First-principles data

HSE06 on r2SCAN geometries run on amorphous ternary oxide containing indium and zinc in a mole ratio of 5 to 1, In atom (bonded to 5 O; 2.47 Å from the defect) at interstitial H (charge -1; as H on metal; nearest metals In at 1.7 Å, In at 2.5 Å, In at 3.1 Å, In at 3.3 Å and In at 3.4 Å) (remark: such values missed their lab check, which had only other elements; a learned potential made the glass; usually not the lowest form at this charge; includes a lasting rearrangement of the glass) finished: ¹¹⁵In NQCC (C_Q) = -208 MHz
r2SCAN run on amorphous In-Ga oxide (In:Ga = 2:1), In atom (bonded to 6 O; to 5 O without the defect; 3.58 Å from the defect) at an O vacancy (charge +2; the missing O was bonded to 2 In and 1 Ga; nearest metals Ga at 1.9 Å, In at 2.5 Å, In at 2.8 Å, In at 3.2 Å and In at 3.6 Å) (remark: such values missed their lab check, which had only other elements; a learned potential made the glass; includes a lasting rearrangement of the glass) finished: ¹¹⁵In NQCC (C_Q) = -95 MHz, quadrupolar asymmetry = 0.41
LAK on r2SCAN geometries run on non-crystalline In2O3, In atom (bonded to 5 O; to 6 O without the defect; 3.42 Å from the defect) at an O vacancy (charge +2; the missing O was bonded to 3 In; nearest metals In at 2.2 Å, In at 2.3 Å, In at 2.4 Å, In at 3.1 Å and In at 3.2 Å) (remark: such values missed their lab check, which had only other elements; a learned potential made the glass) finished: ¹¹⁵In NQCC (C_Q) = 276 MHz
r2SCAN with semicore states run on amorphous InGaZnO_x (In/Ga/Zn molar ratio 5/1/3), In atom (bonded to 5 O at 2.07 to 2.15 Å), defect-free, quenched sample 5 (remark: such values missed their lab check, which had only other elements; a learned potential made the glass) finished: ¹¹⁵In NQCC (C_Q) = 219 MHz
LAK on r2SCAN geometries run on amorphous InGaZnO_x (In/Ga/Zn molar ratio 4/1/1), In atom (bonded to 5 O; to 6 O without the defect; 4.00 Å from the defect) at an O vacancy (charge 0; the missing O was bonded to 2 In, 1 Ga and 1 Zn; nearest metals Zn at 1.7 Å, Ga at 2.0 Å, In at 2.4 Å, In at 2.6 Å and Ga at 3.2 Å) (remark: such values missed their lab check, which had only other elements; a learned potential made the glass) finished: ¹¹⁵In NQCC (C_Q) = 227 MHz
r2SCAN run on amorphous InGaZnO_x (In/Ga/Zn molar ratio 10/1/1), In atom (bonded to 5 O; 3.89 Å from the defect) at an O vacancy (charge +2; the missing O was bonded to 4 In; nearest metals In at 2.2 Å, In at 2.4 Å, In at 2.7 Å, In at 2.8 Å and In at 3.5 Å) (remark: such values missed their lab check, which had only other elements; a learned potential made the glass) finished: ¹¹⁵In NQCC (C_Q) = 225 MHz, quadrupolar asymmetry = 0.89
HSE06 on r2SCAN geometries run on amorphous InGaZnO_x (In/Ga/Zn molar ratio 4/2/3), In atom (with a share of the trapped electrons; neighbours O at 2.18, 2.19, 2.20 and 2.30 Å; nearest metal In at 3.03 Å; 1.41 Å from the defect) at an O vacancy with one H 3.4 Å away (charge -1; as H on metal; the missing O was bonded to 1 In, 1 Ga and 2 Zn; the metals nearest to the vacant site are In at 1.4 Å, In at 2.1 Å, In at 2.1 Å, Zn at 3.0 Å and Ga at 3.4 Å) (remark: such values missed their lab check, which had only other elements; a learned potential made the glass; metals trap two of the electrons, and in HSE06 such forms are almost never as stable as charge +1; the sign means little, as η is near 1) finished: ¹¹⁵In NQCC (C_Q) = -131 MHz, quadrupolar asymmetry = 0.88
r2SCAN run on amorphous In-Ga oxide (In:Ga = 1:2), In atom (bonded to 5 O; 3.08 Å from the defect) at an O vacancy holding one H (charge -1; as H on metal; the missing O was bonded to 3 Ga; nearest metals Ga at 1.6 Å, Ga at 2.1 Å, Ga at 2.9 Å, In at 3.1 Å and In at 3.4 Å) (remark: such values missed their lab check, which had only other elements; a learned potential made the glass; metals trap two of the electrons, and in HSE06 such forms are almost never as stable as charge +1; includes a lasting rearrangement of the glass) finished: ¹¹⁵In NQCC (C_Q) = 189 MHz, quadrupolar asymmetry = 0.88
HSE06 on r2SCAN geometries run on amorphous InGaZnO_x (In/Ga/Zn molar ratio 1/4/1), In atom (bonded to 5 O; 3.84 Å from the defect) at an O vacancy (charge 0; the missing O was bonded to 3 Ga; nearest metals Ga at 1.4 Å, Ga at 1.7 Å, Ga at 2.4 Å, Ga at 3.5 Å and In at 3.6 Å) (remark: such values missed their lab check, which had only other elements; a learned potential made the glass) finished: ¹¹⁵In NQCC (C_Q) = -294 MHz
HSE06 on r2SCAN geometries run on amorphous ternary oxide containing indium and zinc in a mole ratio of 1 to 3, In atom (bonded to 6 O and 1 H; to 6 O without the defect; 2.09 Å from the defect) at an O vacancy with one H 4.1 Å away (charge -1; as H on metal; the missing O was bonded to 1 In and 3 Zn; the metals nearest to the vacant site are In at 1.4 Å, Zn at 1.8 Å, Zn at 2.1 Å, Zn at 2.7 Å and Zn at 3.3 Å) (remark: such values missed their lab check, which had only other elements; a learned potential made the glass; it may ionize in a larger cell; metals trap two of the electrons, and in HSE06 such forms are almost never as stable as charge +1) finished: ¹¹⁵In NQCC (C_Q) = 117 MHz
r2SCAN with semicore states run on amorphous ternary oxide containing indium and zinc in a mole ratio of 1 to 1, In atom (bonded to 6 O at 2.07 to 2.33 Å), defect-free, quenched sample 5 (remark: such values missed their lab check, which had only other elements; a learned potential made the glass) finished: ¹¹⁵In NQCC (C_Q) = -224 MHz
HSE06 on r2SCAN geometries run on amorphous In-Ga-Zn oxide (In:Ga:Zn = 3:1:2), In atom (bonded to 5 O; 3.99 Å from the defect) at interstitial H (charge +1; as a hydroxyl; nearest metals Zn at 2.3 Å, Zn at 2.5 Å, Zn at 2.8 Å, Ga at 3.1 Å and Zn at 3.1 Å) (remark: such values missed their lab check, which had only other elements; a learned potential made the glass) finished: ¹¹⁵In NQCC (C_Q) = -167 MHz